Calculated properties

When amorphous Zr54Si35Hf11 oxide is calculated with r2SCAN+rVV10 (remark: a learned potential made the glass), the harmonic specific heat at 100 K is 0.181 kJ/(kg K), the harmonic specific heat at 150 K is 0.282 kJ/(kg K), the harmonic specific heat at 200 K is 0.362 kJ/(kg K), the harmonic specific heat at 250 K is 0.424 kJ/(kg K), the harmonic specific heat at room temperature is 0.472 kJ/(kg K) and the harmonic specific heat at 400 K is 0.537 kJ/(kg K).
We ran r2SCAN+rVV10 on Sn0.62In0.38O1.81 glass (remark: a learned potential made the glass) and found that its harmonic specific heat at 500 K is 0.430 kJ/(kg K) and its harmonic specific heat at 600 K is 0.444 kJ/(kg K).
We ran r2SCAN+rVV10 on amorphous C78H22 at 2.063 g/cm³ (remark: a learned potential made the glass) and found that its harmonic specific heat at 100 K is 0.155 kJ/(kg K), its harmonic specific heat at 150 K is 0.311 kJ/(kg K), its harmonic specific heat at 200 K is 0.486 kJ/(kg K), its harmonic specific heat at 250 K is 0.667 kJ/(kg K), its harmonic specific heat at room temperature is 0.846 kJ/(kg K) and its harmonic specific heat at 400 K is 1.17 kJ/(kg K).
When amorphous Si54B34C12 at 2.315 g/cm³ is calculated with r2SCAN+rVV10 (remark: a learned potential made the glass), the harmonic specific heat at 500 K is 1.05 kJ/(kg K) and the harmonic specific heat at 600 K is 1.10 kJ/(kg K).